Computed values

## single Nb atom on free-standing monolayer 1H-TaS2 with one S of the top layer substituted by O
RPBE on rev-vdW-DF2 geometries results
remark: the same calculation in r2SCAN+rVV10 missed its lab check
binding energy at the most stable site, relative to the free atom (positive = bound): 6.16 eV
saddle-point energy for permeation relative to the free atom: -3.10 eV
energy of the lowest-energy site referenced to the adatom on the pristine sheet: -0.35 eV
energy relative to an adatom on the pristine sheet at the transition state for passing through: 2.72 eV

## amorphous phase of In-Ga-Zn-O with 1:1:2 cation stoichiometry, Zn atom (bonded to 4 O; 2.85 Å from the defect) at interstitial H (charge +1; as a hydroxyl; nearest metals Zn at 2.5 Å, Zn at 2.6 Å, In at 2.8 Å, Zn at 2.8 Å and Zn at 2.9 Å)
LAK on r²SCAN geometries results
remark: such values missed their lab check; a learned potential made the glass
⁶⁷Zn quadrupolar coupling constant C_Q: 28.0 MHz

## gaseous BI⁻, doublet, anion of: boron monoiodide
ωB97X-D3(BJ) results
zero-point energy: 0.021 eV
vibrational wavenumber in the harmonic approximation: 335 cm⁻¹

## gaseous ZnF(OH), name: fluoro(hydroxo)zinc
B2GP-PLYP-D3(BJ)//ωB97X-D3(BJ) results
remark: not checked against measurements
vertical ionisation energy (VIE): 11.71 eV
adiabatic IP: 11.40 eV
vertical EA: 0.10 eV
adiabatic electron affinity EA_ad: 0.51 eV
anion vertical electron detachment energy (VEDE): 1.89 eV

## process 2 CdCl2(cr) → Cd2Cl4(g), layered structure, space group R-3m, 1 formula unit per primitive cell
PBE0-D4//rev-vdW-DF2 results
remark: the same calculation in rev-vdW-DF2 missed its lab check on differences between like compounds
energy of sublimation in the static-lattice approximation: 264.7 kJ/mol
enthalpy change on sublimation at 298 K: 260.0 kJ/mol

## pristine Rh(111), C atom (bonded to H and 2 C, and to Rh of the surface; one of 4 alike) of intact adsorbed benzotriazole, surface coverage 1.01 nm⁻²
r²SCAN ΔSCF on r²SCAN+rVV10 geometries results
remark: its lab check passed, but had no case like this
binding energy Eb of the carbon 1s level with respect to the Fermi energy after calibration to one experimental line: 284.34 eV

## BeAu2 (space group I4/mmm, no. 139)
PBEsol results
remark: not checked against measurements
a-axis ρ₀λ figure of merit in the constant-mean-free-path approximation: 8.65 ×10⁻¹⁶ Ω m²
ρ₀λ product along c (constant mean free path approximation): 8.63 ×10⁻¹⁶ Ω m²
ρλ averaged over directions at constant λ: 8.64 ×10⁻¹⁶ Ω m²

## aqueous C7H7N2⁺, singlet, protonated at ring N ×2; ligand, in any protonation state: benzimidazole
ωB97M-V/SMD//B3LYP-D4 with no outer waters results
partial charge on the most negative donor atom from intrinsic atomic orbital analysis: -0.32 e
IAO charge on the most positive H: 0.392 e

## polar orthorhombic (Pca21) ZrO2 with Pb on 6.25% of the cation sites and compensating vacancies on 3.12% of the O sites, stress-free, one Zr30Pb2O62 SQS, homogeneous ferroelectric reversal, oxygen shifting across the cation planes via the Pbcm phase
r²SCAN+rVV10 results
remark: this method missed its lab check; real films switch at far lower fields
intrinsic coercive field for forward switching, from the steepest slope of the energy path: 13.0 MV/cm
intrinsic switching field from the maximum slope of the energy path, backward: 13.0 MV/cm

## gas-phase reaction Nb(NtBu)Br3 → Nb(NtBu)Br2 + Br
a collision-limit estimate on CCSD(T)//PBE0-D3(BJ) results
remark: not checked against measurements
log10 of an upper bound on the high-pressure rate constant in s⁻¹ at 200 °C: -23.4
log10 of an upper bound on the high-pressure rate constant in s⁻¹ at 300 °C: -16.1
log10 of an upper bound on the high-pressure rate constant in s⁻¹ at 400 °C: -11.0

## elementary step RuF4* + * → RuF3* + F* on Ru(0001)
RPBE//rev-vdW-DF2 results
ETS − EIS, with the adsorbed reactant as initial state: 0.02 eV

## aqueous Si-C bond scission in Si(OSiH3)3-CH3 (low-k OSG cluster model) by 2 HF, 3 extra explicit H2O, [preassociated etchant] = 1 M, associative mechanism
ωB97M-V/SMD//B3LYP-D4 results
remark: this method missed its lab check
reactant-complex free energy at 25 °C, referenced to the free reactants: 35.5 kJ/mol
Gibbs free energy of the first transition state (Si-F bond formation and H transfer) relative to the separated reactants at 25 °C: 81.8 kJ/mol
free energy ΔG of the reaction intermediate referenced to infinitely separated reactants (adduct, 25 °C): 71.7 kJ/mol
free energy of the second transition state (Si–C bond breaking, 2 hydrogen transfers) with respect to the isolated reactants at 25 °C: 177.0 kJ/mol
ΔGPC relative to isolated reactants (T = 25 °C): -67.1 kJ/mol